First-principles data

formula, symmetry, functional, remark, result
W3S5Se, Cm, HSE06, -, computed energy band gap 1.48 eV
SnSi2O6, C222, PBE, doubtful, directionally averaged hole effective mass (harmonic mean) 1.989 m_e